| Formula | Symmetry | System | Theory | Remark | Result |
|---|---|---|---|---|---|
| Sn2CuAu | #162 | +2.4% strain along the [1-100] axis, no transverse cell relaxation | DFT-PBEsol | - | density of states within about 0.4 eV of the Fermi level 0.356 states/eV per atom; energy relative to the unstrained cell 4.239 meV/atom; uniaxial stress, positive in tension 2.848 GPa |
| V3Ti5Si8 | #65 | uniaxial strain ∥ [001]: +1% | DFT-PBEsol | - | density of states within about 0.4 eV of the Fermi level 0.693 states/eV per atom; energy relative to the unstrained cell 0.596 meV/atom; uniaxial stress, positive in tension 1.328 GPa |
| TaMoS4 | C2/m | - | DFT-PBEsol | doubtful | density of states within about 0.4 eV of the Fermi level 0.428 states/eV per atom |
| AlRu8Nb3 | #160 | - | DFT-r2SCAN | - | density of states within about 0.4 eV of the Fermi level 1.073 states/eV per atom |
| Co11Ru | #25 | under biaxial strain of -3% in the (001) plane, other dimensions fixed | DFT-r2SCAN | - | density of states within about 0.4 eV of the Fermi level 0.823 states/eV per atom; spin polarisation near the Fermi level -55.84 %; largest spin moment on one atom 1.908 μB |
| Pt4RuMoSi6 | #6 | [010]–[001] shear strain: +3.38% | DFT-PBEsol | - | density of states within about 0.4 eV of the Fermi level 0.289 states/eV per atom; energy relative to the unstrained cell 6.496 meV/atom; shear stress 4.257 GPa |
| Fe4MnB2P | #140 | -4.5% (100) biaxial strain | MS2 | - | density of states within about 0.4 eV of the Fermi level 0.621 states/eV per atom; spin polarisation near the Fermi level -17.07 %; largest spin moment on one atom 2.180 μB |
| V2Ti4HfN7 | #160 | under biaxial strain of -2.25% in the (0001) plane, other dimensions fixed | DFT-PBEsol | - | density of states within about 0.4 eV of the Fermi level 0.461 states/eV per atom; energy relative to the unstrained cell 21.85 meV/atom; mean in-plane stress, positive in tension -17.40 GPa |